Calculated properties

We ran PET-OMat-S (machine-learned potential) on monoclinic ditantalum pentoxide (C2/m) and found that its K0 is 80 GPa.
When Ag4Zn4Al3GaTe12 (P1) is calculated with PET-OMat-S (machine-learned potential), the K0 is 41 GPa.